Relaxed structures from a DFT study of these cases:
- C on O's site with added H near the interface of amorphous SiO2 on β-Ga2O3(-201)
- C on O's site near the interface of amorphous SiO2 on β-Ga2O3(-201)

They can include metastable forms and reference structures, such as a clean host or a free molecule. Learned potentials proposed many of the starting structures, and made any amorphous part.

A periodic cell (CGa60HO155Si33, net moment 1 μB), relaxed in r2SCAN:
250
Lattice="10.5862 0 0 0.3246 10.5813 0 0 0 27.0751" pbc="T T T"
Ga 4.129 6.834 0.296
Ga 8.019 0.592 0.361
Ga 10.292 2.888 0.621
Ga 1.794 4.759 0.664
O 9.811 1.104 0.811
O 3.548 5.158 0.825
O 5.856 7.17 0.883
O 8.078 9.39 0.869
O 8.998 6.536 1.03
O 1.456 3.026 1.097
O 2.09 0.326 1.204
O 10.789 8.882 1.237
Ga 6.407 8.836 1.308
O 6.967 1.641 1.394
O 6.326 4.473 1.444
O 3.063 7.999 1.358
O 4.144 2.376 1.459
O 5.162 10.108 1.495
O 9.1 3.862 1.553
O 0.864 5.977 1.654
Ga 4.591 4.083 2.207
Ga 9.068 8.453 2.246
Ga 0.184 0.075 2.256
Ga 5.343 1.208 2.322
Ga 7.472 3.235 2.288
Ga 6.619 6.103 2.313
Ga 2.503 2.092 2.388
Ga 1.512 7.536 2.409
Ga 3.559 9.598 2.395
Ga 9.727 5.459 2.515
O 7.237 7.992 2.955
O 9.553 10.051 3.23
O 0.82 1.524 3.288
O 1.748 9.302 3.298
O 3.516 0.732 3.436
O 5.811 2.866 3.444
O 3.015 3.669 3.391
O 7.992 5.315 3.435
O 5.12 5.67 3.38
O 10.087 7.282 3.389
O 6.39 0.091 3.613
O 8.56 2.277 3.628
O 0.164 4.383 3.716
O 4.572 8.533 3.663
O 2.364 6.521 3.759
Ga 8.061 0.601 4.137
Ga 10.257 2.682 4.174
Ga 1.879 4.81 4.222
Ga 6.235 9.034 4.248
Ga 4.084 6.864 4.255
Ga 1.597 9.394 5.188
Ga 3.445 0.923 5.276
Ga 5.629 3.066 5.255
Ga 7.809 5.218 5.277
Ga 9.981 7.309 5.258
O 1.085 7.741 5.817
O 0.103 0.024 5.923
O 5.117 1.393 5.863
O 7.314 3.551 5.853
O 9.491 5.654 5.896
O 8.747 8.492 5.945
O 3.255 9.831 5.851
O 7.916 0.709 6.013
O 10.124 2.813 6.043
O 6.619 6.395 6.043
O 2.296 2.131 6.058
O 4.478 4.235 6.088
O 1.713 4.906 6.086
O 3.892 7.018 6.099
O 6.045 9.159 6.076
Ga 9.45 10.018 6.948
Ga 0.737 1.532 7.02
Ga 6.128 0.361 7.104
Ga 8.331 2.449 7.051
Ga 2.926 3.649 7.103
Ga 10.54 4.534 7.083
Ga 5.088 5.77 7.104
Ga 2.115 6.658 7.065
Ga 7.239 7.916 7.085
Ga 4.279 8.791 7.099
O 9.575 1.159 7.974
O 7.672 9.684 8.036
O 6.776 1.897 8.123
O 1.124 3.295 8.127
O 3.309 5.4 8.093
O 0.577 6.057 8.145
O 5.487 7.558 8.096
O 2.754 8.171 8.134
O 10.505 8.877 8.112
O 8.979 3.94 8.159
O 4.916 10.335 8.168
O 1.724 0.468 8.315
O 8.254 6.838 8.348
O 3.921 2.601 8.41
O 6.102 4.716 8.39
Ga 9.974 7.274 8.828
Ga 1.545 9.359 8.839
Ga 7.807 5.139 8.909
Ga 3.39 0.919 8.981
Ga 5.602 3.041 9.009
Ga 9.493 1.171 9.808
Ga 3.121 5.56 9.92
Ga 5.249 7.79 9.927
Ga 7.623 9.841 9.889
Ga 0.926 3.446 9.983
O 9.411 9.988 10.189
H 7.712 2.774 10.537
O 4.784 6.083 10.463
O 6.947 8.246 10.463
O 0.477 1.765 10.552
O 2.596 3.93 10.594
O 2.036 6.809 10.731
O 9.803 7.288 10.708
O 1.37 9.423 10.693
O 6.819 0.866 10.803
O 3.223 1.13 10.828
O 7.629 5.2 10.828
O 4.215 9.023 10.779
C 8.003 1.8 10.933
O 5.481 3.261 10.929
O 10.333 4.598 10.911
Ga 0.536 6.192 11.64
Ga 7.944 7.138 11.621
Ga 10.259 9.143 11.637
Ga 2.676 8.379 11.733
Ga 5.656 5.02 11.76
Ga 1.425 0.729 11.915
Ga 3.531 2.851 11.93
Ga 8.815 4.373 12.092
Ga 4.474 10.455 12.172
Ga 6.331 2.014 12.431
O 8.615 8.741 12.474
O 10.312 0.192 12.626
O 6.348 6.523 12.628
Ga 8.993 1.421 12.695
O 0.669 7.859 12.84
O 2.794 10 12.787
O 4.649 1.558 12.888
O 1.922 2.326 12.898
O 4.175 4.452 12.861
O 1.394 5.168 12.994
O 8.919 6.041 13.016
O 3.618 7.311 13.01
O 9.636 3.105 13.21
O 5.688 9.422 13.199
O 6.923 3.673 13.307
O 7.442 0.8 13.566
Ga 3.058 5.708 13.617
Ga 7.475 9.563 13.625
Ga 0.806 3.533 13.689
Ga 5.351 7.666 13.719
Si 8.37 6.631 14.501
Si 0.532 7.896 14.476
O 7.337 7.893 14.566
O 0.858 9.393 14.938
Si 6.961 3.894 14.962
O 1.622 6.841 15.053
O 9.742 7.282 15.097
O 7.759 5.299 15.231
O 0.669 4.187 15.402
O 4.784 7.25 15.396
O 7.661 2.597 15.639
O 5.463 3.984 15.596
O 9.211 0.341 15.678
O 3.085 5.14 15.688
Si 1.442 5.474 15.946
Si 0.455 10.425 16.111
O 1.098 1.139 16.311
Si 8.081 1.249 16.43
O 3.185 2.766 16.444
Si 4.11 4.083 16.459
Si 4.812 8.035 16.768
O 3.87 9.381 16.85
O 6.8 0.361 16.901
O 6.338 8.48 17.156
Si 2.062 1.991 17.32
O 0.872 5.917 17.363
O 0.525 9.508 17.43
O 8.879 1.671 17.765
O 4.385 4.555 17.987
O 4.201 7.131 17.985
Si 6.712 9.796 18.011
O 8.096 4.131 18.174
O 2.955 1.043 18.251
O 1.237 2.956 18.334
Si 3.773 10.105 18.313
O 9.085 6.441 18.691
Si 4.819 5.903 18.819
O 6.424 6.091 18.763
Si 10.704 6.268 18.755
O 5.328 10.133 18.842
Si 8.416 2.717 18.884
Si 0.981 9.184 18.946
O 7.967 9.53 19.009
Si 7.858 5.455 19.083
O 2.57 9.405 19.167
O 0.718 7.64 19.305
O 7.026 2.221 19.565
Si 0.573 3.448 19.742
O 0.473 5.059 19.745
O 10.537 10.097 19.817
O 9.671 2.825 19.893
O 4.283 5.921 20.34
Si 8.988 9.803 20.251
O 7.849 4.977 20.626
O 8.102 0.471 21.084
Si 6.926 1.561 21.054
O 1.382 3.071 21.061
O 5.485 0.871 21.28
O 9.086 8.562 21.29
O 3.307 10.298 21.703
Si 4.376 5.602 21.945
Si 7.277 4.356 22.017
O 3.542 2.32 22.137
O 7.31 2.737 22.088
Si 4.124 0.832 22.152
O 5.712 4.721 22.17
Si 2.33 3.349 22.336
O 3.011 4.814 22.343
O 0.881 8.801 22.509
Si 9.819 8.668 22.743
Si 2.16 9.788 22.8
O 4.516 6.894 22.91
O 8.263 4.931 23.147
O 1.186 0.596 23.277
O 9.276 10.022 23.466
O 9.323 7.355 23.553
O 4.527 0.542 23.688
O 1.476 3.101 23.715
O 3.065 9.196 23.997
Si 8.276 6.229 24.115
O 6.74 6.653 24.237
Si 0.928 1.724 24.384
Si 5.231 7.198 24.368
O 5.538 8.783 24.613
Si 4.402 9.901 24.628
O 9.935 1.607 24.73
Si 9.005 0.245 24.87
O 7.687 0.719 25.641
O 8.734 5.794 25.583
O 4.293 6.692 25.565
O 1.686 1.421 25.796
O 9.943 9.687 25.868
O 4.093 10.464 26.112
O 0.252 7.221 26.271
O 1.817 9.37 26.303
Si 2.27 0.161 26.652
O 0.151 4.624 26.678
Si 9.813 6.03 26.741
Si 0.386 8.771 26.664

A periodic cell (CGa60HO155Si33, charge -1), relaxed in r2SCAN:
250
Lattice="10.5862 0 0 0.3246 10.5813 0 0 0 27.0751" pbc="T T T"
Ga 4.095 6.852 0.327
Ga 7.991 0.601 0.388
Ga 10.264 2.893 0.666
Ga 1.762 4.768 0.699
O 9.786 1.107 0.829
O 3.517 5.169 0.829
O 5.827 7.185 0.9
O 8.045 9.398 0.887
O 1.435 3.026 1.105
O 8.966 6.546 1.051
O 2.068 0.333 1.216
Ga 6.374 8.85 1.348
O 10.761 8.894 1.257
O 6.933 1.655 1.405
O 3.023 8.013 1.383
O 4.117 2.382 1.476
O 6.296 4.478 1.455
O 5.127 10.121 1.517
O 9.061 3.874 1.564
O 0.824 5.994 1.669
Ga 4.563 4.09 2.223
Ga 0.153 0.078 2.29
Ga 7.441 3.243 2.322
Ga 6.588 6.106 2.328
Ga 9.034 8.461 2.271
Ga 5.315 1.217 2.354
Ga 2.477 2.098 2.411
Ga 1.471 7.549 2.447
Ga 3.525 9.613 2.434
Ga 9.69 5.466 2.55
O 7.209 7.995 2.973
O 0.788 1.533 3.301
O 1.706 9.318 3.328
O 9.521 10.056 3.252
O 2.979 3.685 3.39
O 7.952 5.306 3.448
O 5.076 5.681 3.373
O 10.049 7.29 3.409
O 3.485 0.745 3.459
O 5.783 2.875 3.46
O 6.38 0.085 3.616
O 8.546 2.265 3.635
O 0.144 4.366 3.708
O 4.557 8.527 3.657
O 2.333 6.521 3.769
Ga 8.038 0.602 4.189
Ga 10.23 2.679 4.222
Ga 1.846 4.814 4.247
Ga 4.051 6.869 4.271
Ga 6.207 9.039 4.272
Ga 1.53 9.426 5.239
Ga 3.39 0.937 5.315
Ga 5.591 3.075 5.281
Ga 7.77 5.222 5.306
Ga 9.927 7.336 5.292
O 5.085 1.391 5.844
O 1.037 7.756 5.825
O 3.219 9.823 5.824
O 7.286 3.542 5.85
O 9.47 5.651 5.859
O 0.033 0.051 5.976
O 6.569 6.423 5.999
O 8.707 8.533 5.955
O 7.875 0.725 6.05
O 2.222 2.147 6.053
O 10.079 2.819 6.075
O 4.423 4.257 6.065
O 1.671 4.917 6.096
O 3.843 7.027 6.102
O 6.005 9.162 6.08
Ga 6.08 0.368 7.127
Ga 0.667 1.561 7.102
Ga 8.285 2.46 7.118
Ga 2.867 3.667 7.109
Ga 10.488 4.55 7.114
Ga 5.042 5.792 7.1
Ga 2.073 6.665 7.092
Ga 7.195 7.932 7.095
Ga 4.226 8.796 7.124
Ga 9.381 10.061 7.052
O 9.502 1.202 8.091
O 6.704 1.908 8.126
O 8.922 3.993 8.132
O 3.271 5.41 8.115
O 0.53 6.082 8.119
O 5.445 7.545 8.088
O 2.678 8.194 8.103
O 7.614 9.682 8.062
O 4.843 10.35 8.095
O 1.083 3.311 8.151
O 10.435 8.92 8.178
O 1.713 0.461 8.275
O 3.882 2.598 8.334
O 6.086 4.728 8.306
O 8.258 6.825 8.252
Ga 9.937 7.282 8.833
Ga 7.756 5.179 8.921
Ga 1.502 9.387 8.856
Ga 3.369 0.931 8.963
Ga 5.531 3.092 8.969
Ga 7.476 9.782 9.947
Ga 9.36 1.306 10.017
Ga 0.953 3.391 10.044
Ga 3.134 5.516 9.979
Ga 5.282 7.658 9.964
H 7.623 2.878 10.164
O 9.234 10.12 10.313
O 7.012 8.06 10.381
O 0.521 1.688 10.526
O 4.815 5.973 10.497
O 2.623 3.878 10.608
O 9.832 7.289 10.682
O 4.182 8.9 10.672
O 1.327 9.397 10.685
O 5.962 0.258 10.8
O 3.204 1.13 10.773
O 5.395 3.277 10.816
O 7.627 5.279 10.775
O 2.032 6.756 10.774
O 10.391 4.565 10.938
C 8.137 2.418 11.008
Ga 7.975 7.017 11.617
Ga 10.225 9.153 11.603
Ga 0.487 6.166 11.683
Ga 2.692 8.372 11.722
Ga 5.762 4.912 11.847
Ga 1.515 0.721 11.892
Ga 6.506 1.753 11.902
Ga 3.654 2.793 11.938
Ga 8.778 4.023 11.926
Ga 4.686 10.435 11.937
O 8.644 8.633 12.464
O 10.393 0.155 12.637
O 6.351 6.505 12.645
O 2.947 10.009 12.676
O 4.853 1.56 12.756
O 0.702 7.867 12.831
O 2.001 2.311 12.909
O 4.2 4.415 12.879
O 1.394 5.168 13.04
O 8.976 5.933 12.963
O 3.619 7.305 13.025
O 6.921 3.819 13.234
O 5.682 9.367 13.209
Ga 9.2 1.277 13.354
O 9.722 3.016 13.416
O 7.508 0.676 13.481
Ga 3.084 5.679 13.537
Ga 7.464 9.462 13.559
Ga 0.883 3.511 13.718
Ga 5.354 7.634 13.717
Si 8.431 6.58 14.424
Si 0.568 7.896 14.456
O 7.387 7.841 14.564
Si 6.978 3.952 14.853
O 0.882 9.402 14.951
O 1.664 6.882 15.078
O 9.785 7.263 15.052
O 7.837 5.293 15.243
O 0.783 4.168 15.448
O 4.819 7.257 15.418
O 9.334 0.541 15.533
O 7.646 2.604 15.525
O 5.522 4.048 15.597
O 3.145 5.19 15.702
Si 1.507 5.5 15.939
Si 0.532 10.488 16.075
O 1.202 1.172 16.287
Si 8.106 1.319 16.358
Si 4.178 4.145 16.448
O 3.274 2.811 16.459
Si 4.848 8.065 16.762
O 3.913 9.422 16.834
O 6.906 0.344 16.854
O 6.377 8.5 17.16
Si 2.137 2.048 17.308
O 0.912 5.935 17.36
O 0.466 9.64 17.437
O 8.906 1.737 17.694
O 4.442 4.611 17.991
O 4.234 7.197 18.013
Si 6.764 9.82 17.987
O 8.06 4.158 18.178
O 3.008 1.093 18.258
O 1.284 2.987 18.328
Si 3.815 10.152 18.288
Si 10.733 6.297 18.731
O 9.111 6.45 18.692
Si 8.43 2.741 18.849
Si 4.84 5.956 18.831
O 6.446 6.158 18.83
O 5.378 10.189 18.81
Si 0.986 9.247 18.922
O 8.003 9.562 19.013
Si 7.873 5.486 19.091
O 2.579 9.462 19.119
O 0.722 7.696 19.252
O 7.064 2.193 19.543
Si 0.598 3.485 19.72
O 0.509 5.098 19.742
O 9.694 2.858 19.845
O 10.561 10.127 19.852
O 4.274 5.957 20.349
Si 9.009 9.821 20.266
O 7.888 4.995 20.636
Si 6.937 1.567 21.044
O 8.109 0.474 21.114
O 1.375 3.096 21.059
O 5.49 0.887 21.283
O 9.096 8.573 21.298
O 3.311 10.295 21.709
Si 4.376 5.619 21.944
Si 7.286 4.374 22.01
O 3.531 2.318 22.131
O 7.311 2.755 22.068
Si 4.125 0.836 22.152
O 5.72 4.745 22.152
Si 2.326 3.356 22.333
O 3.02 4.815 22.349
O 0.878 8.802 22.53
Si 9.815 8.673 22.758
Si 2.157 9.794 22.806
O 4.506 6.898 22.93
O 8.251 4.936 23.166
O 1.183 0.606 23.271
O 9.27 10.023 23.487
O 9.309 7.359 23.562
O 4.522 0.551 23.692
O 1.473 3.104 23.714
O 3.058 9.208 24.008
Si 8.264 6.234 24.135
O 6.726 6.657 24.259
Si 0.925 1.727 24.387
Si 5.218 7.208 24.389
O 5.533 8.795 24.615
Si 4.396 9.913 24.637
O 9.932 1.607 24.734
Si 8.998 0.251 24.891
O 8.723 5.806 25.602
O 4.277 6.72 25.589
O 7.681 0.732 25.66
O 1.685 1.419 25.795
O 9.93 9.692 25.888
O 4.082 10.467 26.123
O 0.232 7.229 26.295
O 1.802 9.374 26.316
Si 2.259 0.164 26.669
O 10.713 4.631 26.703
Si 0.371 8.778 26.689
Si 9.794 6.038 26.773

A periodic cell (CGa60HO155Si33, charge -1), relaxed in r2SCAN:
250
Lattice="10.5862 0 0 0.3246 10.5813 0 0 0 27.0751" pbc="T T T"
Ga 4.099 6.851 0.315
Ga 8.001 0.599 0.384
Ga 10.274 2.891 0.647
Ga 1.766 4.769 0.693
O 9.794 1.106 0.833
O 3.522 5.169 0.829
O 5.832 7.176 0.895
O 8.054 9.396 0.89
O 8.967 6.537 1.049
O 1.442 3.028 1.106
O 2.083 0.333 1.22
Ga 6.381 8.841 1.33
O 10.763 8.894 1.258
O 6.949 1.643 1.422
O 3.035 8.013 1.379
O 4.131 2.377 1.473
O 6.304 4.469 1.451
O 5.143 10.117 1.522
O 9.075 3.86 1.571
O 0.83 5.996 1.664
Ga 4.567 4.089 2.211
Ga 0.162 0.073 2.282
Ga 7.452 3.24 2.321
Ga 6.597 6.098 2.319
Ga 9.042 8.461 2.27
Ga 5.325 1.212 2.358
Ga 2.49 2.093 2.403
Ga 1.48 7.551 2.436
Ga 3.537 9.611 2.43
Ga 9.696 5.466 2.543
O 7.218 7.986 2.966
O 0.806 1.524 3.295
O 1.716 9.319 3.322
O 9.527 10.058 3.258
O 2.99 3.681 3.385
O 7.955 5.29 3.447
O 5.087 5.675 3.369
O 10.048 7.288 3.408
O 3.511 0.748 3.467
O 5.791 2.869 3.464
O 6.381 0.083 3.643
O 8.547 2.267 3.657
O 0.156 4.368 3.697
O 4.565 8.523 3.655
O 2.342 6.52 3.756
Ga 8.042 0.6 4.194
Ga 10.25 2.677 4.186
Ga 1.857 4.815 4.234
Ga 4.058 6.865 4.26
Ga 6.221 9.018 4.261
Ga 1.535 9.43 5.232
Ga 3.42 0.933 5.323
Ga 5.587 3.088 5.272
Ga 7.774 5.226 5.304
Ga 9.928 7.344 5.291
O 9.478 5.651 5.845
O 1.045 7.757 5.807
O 3.228 9.822 5.816
O 5.11 1.413 5.898
O 7.279 3.544 5.873
O 0.029 0.056 5.962
O 2.243 2.147 6.037
O 10.105 2.819 6.043
O 6.572 6.431 5.981
O 8.703 8.545 5.953
O 7.848 0.754 6.074
O 4.424 4.266 6.058
O 1.676 4.921 6.083
O 3.84 7.029 6.09
O 6.015 9.152 6.072
Ga 8.387 2.482 7.019
Ga 6.077 0.281 7.087
Ga 0.7 1.553 7.089
Ga 2.862 3.675 7.101
Ga 10.509 4.567 7.109
Ga 5.037 5.811 7.087
Ga 2.075 6.67 7.087
Ga 7.203 7.916 7.112
Ga 4.214 8.789 7.13
Ga 9.39 10.051 7.065
O 9.494 1.206 8.055
O 1.091 3.304 8.126
O 8.936 3.981 8.099
O 3.274 5.405 8.116
O 0.538 6.088 8.106
O 5.442 7.542 8.079
O 2.677 8.19 8.097
O 10.459 8.9 8.143
O 7.613 9.696 8.077
O 4.842 10.354 8.075
O 8.282 6.8 8.227
O 1.731 0.448 8.254
O 6.71 1.957 8.285
O 3.89 2.592 8.311
O 6.107 4.748 8.273
Ga 9.947 7.282 8.848
Ga 7.784 5.158 8.93
Ga 1.506 9.384 8.866
Ga 3.378 0.924 8.98
Ga 5.411 3.253 9.041
H 7.157 1.717 9.133
Ga 9.357 1.295 9.987
Ga 0.954 3.378 10.035
Ga 3.102 5.52 9.997
Ga 5.265 7.621 9.974
Ga 7.494 9.726 10.017
O 9.27 10.077 10.238
O 7.01 7.997 10.328
O 0.521 1.671 10.482
O 4.809 5.923 10.479
O 2.632 3.852 10.58
O 9.82 7.284 10.68
O 4.169 8.878 10.655
O 1.325 9.378 10.68
O 5.938 0.25 10.75
O 3.188 1.12 10.774
O 7.636 5.247 10.768
O 1.995 6.748 10.769
O 5.389 3.288 10.856
O 10.37 4.569 10.854
C 8.193 2.234 11.173
Ga 7.959 7.011 11.631
Ga 10.218 9.162 11.627
Ga 0.444 6.15 11.698
Ga 2.676 8.359 11.721
Ga 8.765 3.986 11.832
Ga 1.475 0.7 11.924
Ga 6.433 1.789 11.859
Ga 5.722 4.901 11.934
Ga 4.674 10.417 11.943
Ga 3.583 2.791 11.997
O 8.571 8.683 12.383
O 10.373 0.147 12.64
O 6.327 6.516 12.619
O 4.817 1.554 12.746
O 2.941 9.994 12.671
Ga 9.027 1.395 12.816
O 0.683 7.858 12.833
O 1.95 2.303 12.91
O 4.133 4.421 12.907
O 8.976 5.976 12.947
O 1.366 5.132 13.008
O 3.617 7.289 12.998
O 6.861 3.811 13.234
O 5.702 9.361 13.18
O 9.676 3.085 13.382
O 7.524 0.669 13.627
Ga 3.02 5.704 13.581
Ga 7.489 9.491 13.617
Ga 0.812 3.499 13.738
Ga 5.349 7.648 13.71
Si 8.442 6.57 14.431
O 7.401 7.831 14.549
Si 0.579 7.877 14.465
Si 6.984 3.915 14.86
O 1.679 6.814 15.029
O 0.929 9.361 14.969
O 9.8 7.242 15.067
O 7.836 5.276 15.22
O 4.801 7.27 15.401
O 7.666 2.596 15.542
O 0.792 4.151 15.472
O 5.524 4.023 15.609
O 9.293 0.356 15.679
O 3.153 5.17 15.766
Si 1.517 5.474 15.973
Si 0.521 10.427 16.107
O 1.179 1.134 16.308
Si 8.101 1.265 16.332
O 3.277 2.769 16.481
Si 4.188 4.1 16.477
Si 4.84 8.05 16.764
O 6.845 0.36 16.862
O 3.899 9.398 16.864
O 6.367 8.488 17.16
Si 2.122 2.006 17.315
O 0.91 5.971 17.366
O 0.574 9.537 17.453
O 8.862 1.725 17.694
O 4.471 4.562 18.02
O 4.231 7.149 17.992
Si 6.753 9.818 17.98
O 8.065 4.172 18.18
O 2.977 1.054 18.286
O 1.282 2.966 18.33
Si 3.814 10.122 18.322
O 9.119 6.46 18.714
Si 8.41 2.739 18.833
Si 4.851 5.929 18.83
O 6.452 6.162 18.844
Si 10.739 6.291 18.756
O 5.377 10.164 18.834
Si 1.026 9.201 18.959
O 8.007 9.556 18.995
Si 7.88 5.49 19.101
O 2.617 9.411 19.191
O 0.747 7.66 19.333
O 7.04 2.224 19.554
Si 0.583 3.456 19.715
O 0.505 5.069 19.737
O 9.676 2.842 19.838
O 10.576 10.107 19.843
Si 9.016 9.822 20.241
O 4.279 5.946 20.348
O 7.89 4.997 20.646
Si 6.943 1.571 21.04
O 8.12 0.482 21.087
O 1.359 3.075 21.065
O 5.501 0.882 21.3
O 9.089 8.584 21.294
O 3.314 10.296 21.724
Si 4.376 5.608 21.94
Si 7.287 4.367 22.012
O 3.531 2.317 22.133
O 7.318 2.748 22.082
Si 4.131 0.838 22.157
O 5.72 4.737 22.164
Si 2.32 3.351 22.325
O 3.015 4.81 22.343
O 0.875 8.805 22.535
Si 9.809 8.681 22.748
Si 2.156 9.793 22.809
O 4.502 6.889 22.928
O 8.251 4.934 23.171
O 1.177 0.601 23.283
O 9.27 10.033 23.486
O 9.3 7.371 23.562
O 4.518 0.556 23.703
O 1.477 3.104 23.718
O 3.052 9.207 24.017
Si 8.261 6.238 24.127
O 6.723 6.654 24.266
Si 0.929 1.729 24.39
Si 5.214 7.203 24.38
O 5.529 8.79 24.614
Si 4.394 9.91 24.637
O 9.938 1.613 24.753
Si 8.999 0.257 24.888
O 8.724 5.81 25.597
O 4.272 6.716 25.584
O 7.684 0.737 25.663
O 1.691 1.422 25.802
O 9.925 9.695 25.891
O 4.088 10.457 26.129
O 0.234 7.23 26.298
O 1.801 9.377 26.324
Si 2.265 0.164 26.668
O 10.714 4.63 26.702
Si 0.37 8.78 26.685
Si 9.793 6.038 26.765
